{"compound": "Nowotny–Juza LiZnP(110)/cubic BaSnO3(110) heterointerface", "method": "r2SCAN+rVV10 with HSE06 band edges", "valence offset (film less substrate) [eV]": 3.01, "conduction offset (film less substrate) [eV]": 2.28}
{"compound": "orthorhombic ZrPtGe(100) on top of orthorhombic CaZrO3(001)", "method": "r2SCAN+rVV10 with HSE06 band edges", "remark": "this method failed a lab check: a barrier's change between two metals on one substrate", "electron barrier [eV]": 0.964, "hole barrier [eV]": 4.67}
{"compound": "Be2HfF8", "space_group": "P4/nnc", "method": "G0W0 with spin-orbit coupling", "calculated band gap [eV]": 11.89}
{"compound": "Pd in contact with In2AsP(001)", "method": "r2SCAN with HSE06 band edges", "remark": "this method failed a lab check: a barrier's change between two contacts on one III–V crystal; this method failed a lab check: a barrier's change between two nitrides or other such compounds on Si or Ge", "electron barrier [eV]": -0.113, "hole barrier [eV]": 0.864}
{"compound": "Pa-3 CuS2(100) on Fm-3m CaSe(100)", "method": "r2SCAN+rVV10", "remark": "this method failed a lab check: work of separation", "work of separation [J/m²]": 0.675}
{"compound": "Mn2Ga5", "space_group": "P4/mbm", "system": "(310) surface", "method": "DFT (r2SCAN)", "work function [eV]": 4.36}
{"compound": "bct In(110)/monoclinic ScTaO4(110), lattice match 2", "method": "r2SCAN+rVV10", "remark": "this method failed a lab check: work of separation", "work of separation [J/m²]": 0.412}
{"compound": "Al26Ti6O43", "space_group": "R-3", "method": "DFT (r2SCAN)", "magnetic moment [μB per atom]": 0.00}
{"compound": "cubic K2SiF6(111)/monoclinic In2Ge2O7(110) heterointerface", "method": "r2SCAN+rVV10 with HSE06 band edges", "valence offset (film less substrate) [eV]": -2.10, "conduction offset (film less substrate) [eV]": 4.22}
{"compound": "P41212 SiO2(101) on P63/mmc WSe2(0001)", "method": "r2SCAN+rVV10", "work of separation [J/m²]": 0.344, "shortest distance across [Å]": 2.66, "interface dipole [eV]": 2.05}
{"compound": "NaCuSi3S7", "space_group": "P31", "method": "DFT (r2SCAN)", "formation energy [eV per atom]": -0.73}
{"compound": "cubic NaCl(100)/rhombohedral MoS2(0001) heterointerface", "method": "r2SCAN+rVV10 with HSE06 band edges", "valence offset (film less substrate) [eV]": -1.78, "conduction offset (film less substrate) [eV]": 3.50}
{"compound": "orthorhombic NiSi(011) on top of cubic CdF2(111)", "method": "r2SCAN+rVV10 with HSE06 band edges", "remark": "this method failed a lab check: a barrier's change between two metals on one substrate", "electron barrier [eV]": 0.0109, "hole barrier [eV]": 5.21}
{"compound": "Si/Si0.0625Ge0.84375Sn0.09375 on Si0.59Ge0.41(001)", "method": "HSE06 + SOC", "electron barrier from the first layer into the second [eV]": 0.551, "hole barrier from the first layer into the second [eV]": -1.02, "calculated first layer's gap [eV]": 0.854, "calculated second layer's gap [eV]": 0.388}
{"compound": "hexagonal WC(10-10) on top of cubic C(100)", "method": "r2SCAN+rVV10 with HSE06 band edges", "remark": "this method failed a lab check: a barrier's change between two metals on one substrate", "electron barrier [eV]": 3.75, "hole barrier [eV]": 1.55}
{"compound": "hexagonal GaN(11-20)/cubic GaP(100) heterointerface", "method": "r2SCAN+rVV10 with HSE06 band edges", "valence offset (film less substrate) [eV]": -0.881, "conduction offset (film less substrate) [eV]": 0.106}